Computed values

When Ca2Pb (Pnma) is measured, the formation enthalpy is -51.5 kcal/mol (298 K). When dicalcium plumbide (No. 225) is calculated with DFT (LDA), the energy of formation is -0.6 eV/atom.